crystal & space group & case & theory & E$_{vac}$ − E$_F$ [eV] \\
\hline
W$_2$Ti$_2$C$_3$ & C2/m, monoclinic & (001) face, thickness t = 10.3 Å & DFT-PBEsol & 4.2 \\
Ni$_2$PdP & Cmcm, orthorhombic & (010) face, thickness t = 8.3 Å & DFT-PBEsol & 4.8 \\
Sn$_2$In$_2$Cu & C2/c, monoclinic & (110) face, thickness t = 11.2 Å & DFT-PBEsol & 4.1 \\
RuGeSi & P4/nmm, tetragonal & (100) face, thickness t = 10.2 Å & BLYP & 4.3 \\
SrY2S3 & P-3m1 & (11-20) surface, 7.9 Å film & DFT-PBEsol & 2.5 \\
RuAg & R-3m, rhombohedral & (11-20) face, thickness t = 6.8 Å & DFT-PBEsol & 4.5 \\
SrCaAg2As2 & P-3m1 & (11-20) surface, 11.1 Å film & DFT-PBEsol & 3.8 \\
Au8CuGe2 & C2/m & (010) surface, 10.6 Å film & hybrid DFT (HSE06) & 4.9 \\